| Compound | Symmetry | Functional | Remark | Result |
|---|---|---|---|---|
| Ag2MgSiSeTe3 | Cm | TASK | - | hole effective mass (harmonic mean over directions) 0.400 m₀ |
| SrPb4Te2Se3 | Cm | DFT (r2SCAN) | doubtful | hole effective mass (harmonic mean over directions) 0.412 m₀ |
| trigonal SiBi₄Te₇ | P3̄m1 | EV93 | doubtful | hole effective mass (harmonic mean over directions) 0.169 m₀ |
| tetragonal Cu₂MnSiSe₄ | I4̄2m | AK13 | - | hole effective mass (harmonic mean over directions) 0.433 m₀; max. atomic spin moment ms 4.408 μB |